Calculated properties

Pb4H6Cl10Si4 (space group P-1) / HSE06+D3 / calculated smallest direct gap 3.193 eV
Ge2C3 (space group C2/m) / r²SCAN / volume 10.9 Å³ per atom
thallium vanadium bromide TlVBr6 (space group F-43m) / GGA-PBEsol / volume 31.1 Å³ per atom
Sb2O2Se (space group Immm) / HSE (remark: doubtful) / calculated band gap 0.24 eV
MoCo (space group Pmma) / PET-OMat-S (machine-learned potential) / volume 12.9 Å³ per atom
MoCr4Ga (space group F-43m) / PET-OMat-S (machine-learned potential) / volume 12.9 Å³ per atom
zirconium tungsten carbide Zr3W3C5 (space group Cm), under biaxial strain of -1% in the (001) plane / PET-MAD-S 1.6 (machine-learned potential) / volume 12.4 Å³ per atom
Sc6IrCo5 (space group Cmmm), +3% uniaxial strain along [001] / HSE / magnetic moment 0.09 μB per atom
TaRbCs2S2Se2 (space group Ccc2) / GGA-PBEsol / energy relative to the Fmm2 order -7.305 meV/atom
KAu2AsO4 (space group I222) / HSE12s / calculated band gap 1.44 eV
C5H5NO3S (space group P21/c), P = 6 GPa / rVV10 / calculated band gap 2.67 eV
RuNi3Cu2 (space group P3m1) / BLYP / density of states within about 0.2 eV of the Fermi level 1.244 states/eV per atom / spin polarisation near the Fermi level -36.46 % / largest spin moment on one atom 0.620 μB